{"formula": "Fm-3m Ir(111) on P-3m1 SrZn2P2(0001)", "xc": "r2SCAN+rVV10", "smallest cross-interface atomic separation [Å]": 2.43, "interface dipole potential step ΔV [eV]": 1.51}
{"formula": "tetragonal TaO2(100) on monoclinic Nb2O5(100)", "xc": "r2SCAN+rVV10", "smallest cross-interface atomic separation [Å]": 2.00, "interface dipole potential step ΔV [eV]": -0.261}
{"formula": "face-centered cubic Au(110) on orthorhombic K2S3(100), fit 2", "xc": "r2SCAN+rVV10", "smallest cross-interface atomic separation [Å]": 2.40, "interface dipole potential step ΔV [eV]": 0.695}
{"formula": "TiSi2(111) [Fddd] on hexagonal AlN(10-10)", "xc": "r2SCAN+rVV10", "smallest cross-interface atomic separation [Å]": 1.80, "interface dipole potential step ΔV [eV]": 1.06}
{"formula": "rhombohedral Bi3Se4(0001) on hexagonal ZnS(0001)A [4H polytype]", "xc": "r2SCAN+rVV10", "smallest cross-interface atomic separation [Å]": 2.47, "interface dipole potential step ΔV [eV]": 0.402}
{"formula": "face-centered cubic Au(110) on sillenite-type Bi12GeO20(110)", "xc": "r2SCAN+rVV10", "smallest cross-interface atomic separation [Å]": 2.28, "interface dipole potential step ΔV [eV]": 1.24}
{"formula": "B2 PrCd(100) on tetragonal KN3(001)", "xc": "r2SCAN+rVV10", "smallest cross-interface atomic separation [Å]": 2.29, "interface dipole potential step ΔV [eV]": -0.587}
{"formula": "cubic YMg(110) on cubic CdTe(110)", "xc": "r2SCAN+rVV10", "smallest cross-interface atomic separation [Å]": 2.89, "interface dipole potential step ΔV [eV]": -0.445}
{"formula": "Pm-3m TbZn(100) on I-42m Cu2CdSnS4(001)", "xc": "r2SCAN+rVV10", "smallest cross-interface atomic separation [Å]": 2.58, "interface dipole potential step ΔV [eV]": -1.38}
{"formula": "cubic TaC(100) on tetragonal Ca2ZnN2(001)", "xc": "r2SCAN+rVV10", "smallest cross-interface atomic separation [Å]": 1.98, "interface dipole potential step ΔV [eV]": 2.07}
{"formula": "I4/mmm Pa(101) on I-42d AgInTe2(110)", "xc": "r2SCAN+rVV10", "smallest cross-interface atomic separation [Å]": 3.09, "interface dipole potential step ΔV [eV]": -0.814}
{"formula": "monoclinic Ni3Sn4(100) on orthorhombic Sr2PdO3(001)", "xc": "r2SCAN+rVV10", "smallest cross-interface atomic separation [Å]": 1.88, "interface dipole potential step ΔV [eV]": 1.89}
{"formula": "B2 PrHg(110) on cubic CdSe(110)", "xc": "r2SCAN+rVV10", "smallest cross-interface atomic separation [Å]": 2.75, "interface dipole potential step ΔV [eV]": -1.04}
{"formula": "D019 Ti3Al(0001) on trigonal BaMg2P2(0001)", "xc": "r2SCAN+rVV10", "smallest cross-interface atomic separation [Å]": 2.53, "interface dipole potential step ΔV [eV]": 1.62}
{"formula": "Cmcm TiSi2(010) on C2/m As2Te3(201)", "xc": "r2SCAN+rVV10", "smallest cross-interface atomic separation [Å]": 2.59, "interface dipole potential step ΔV [eV]": -1.05}
{"formula": "cubic LaTe(100) on hexagonal BaAgP(10-10)", "xc": "r2SCAN+rVV10", "smallest cross-interface atomic separation [Å]": 2.97, "interface dipole potential step ΔV [eV]": -0.304}
{"formula": "tetragonal NbAs(103) on orthorhombic NdBO3(100), fit 2", "xc": "r2SCAN+rVV10", "smallest cross-interface atomic separation [Å]": 2.18, "interface dipole potential step ΔV [eV]": 1.55}
{"formula": "hexagonal AuSn(0001) on monoclinic HfZrO4(001) [ferroelectric hafnia (100)]", "xc": "r2SCAN+rVV10", "smallest cross-interface atomic separation [Å]": 2.26}
{"formula": "rutile-type IrO2(110) on half-Heusler YPtSb(110)", "xc": "r2SCAN+rVV10", "smallest cross-interface atomic separation [Å]": 2.14, "interface dipole potential step ΔV [eV]": 2.50}
{"formula": "cubic C(111) on half-Heusler DyNiSb(110), fit 2", "xc": "r2SCAN+rVV10", "smallest cross-interface atomic separation [Å]": 1.98}
{"formula": "rhombohedral PdCoO2(01-12) on t-HfO2(100)", "xc": "r2SCAN+rVV10", "smallest cross-interface atomic separation [Å]": 1.95, "interface dipole potential step ΔV [eV]": 0.625}
{"formula": "face-centered cubic Ac(100) on stannite-type Cu2CdGeTe4(001)", "xc": "r2SCAN+rVV10", "smallest cross-interface atomic separation [Å]": 2.88, "interface dipole potential step ΔV [eV]": -1.89}
{"formula": "Pm-3m RuAl(110) on Ia-3 Sc2O3(110)", "xc": "r2SCAN+rVV10", "smallest cross-interface atomic separation [Å]": 1.89, "interface dipole potential step ΔV [eV]": 1.80}
{"formula": "face-centered cubic Al(110) on rhombohedral TlBiTe2(10-14)", "xc": "r2SCAN+rVV10", "smallest cross-interface atomic separation [Å]": 2.72, "interface dipole potential step ΔV [eV]": 0.192}
{"formula": "Fm-3m Au(100) on P42/mnm SnO2(110)", "xc": "r2SCAN+rVV10", "smallest cross-interface atomic separation [Å]": 2.19, "interface dipole potential step ΔV [eV]": -1.05}
{"formula": "cubic TmAu(110) on B3 AlSb(110)", "xc": "r2SCAN+rVV10", "smallest cross-interface atomic separation [Å]": 2.57, "interface dipole potential step ΔV [eV]": -0.839}
{"formula": "hexagonal Pt2B(10-10) on B1 MgO(100)", "xc": "r2SCAN+rVV10", "smallest cross-interface atomic separation [Å]": 1.46, "interface dipole potential step ΔV [eV]": 2.41}
{"formula": "hexagonal Mg(0001) on tetragonal Si3Ge(112) [diamond structure (110)]", "xc": "r2SCAN+rVV10", "smallest cross-interface atomic separation [Å]": 2.64, "interface dipole potential step ΔV [eV]": -0.896}
{"formula": "Fm-3m Rh(111) on Cm B4C(010)", "xc": "r2SCAN+rVV10", "smallest cross-interface atomic separation [Å]": 1.99}
{"formula": "Pm-3m TbHg(111) on R-3 In6WO12(0001)", "xc": "r2SCAN+rVV10", "smallest cross-interface atomic separation [Å]": 2.09, "interface dipole potential step ΔV [eV]": -1.26}
{"formula": "hexagonal YB2(11-20) on rhombohedral AlF3(11-20), fit 4", "xc": "r2SCAN+rVV10", "smallest cross-interface atomic separation [Å]": 2.20, "interface dipole potential step ΔV [eV]": -2.45}
{"formula": "rhombohedral Ni3S2(21-31) on β-BaCu4S3(011)", "xc": "r2SCAN+rVV10", "smallest cross-interface atomic separation [Å]": 2.19, "interface dipole potential step ΔV [eV]": 0.812}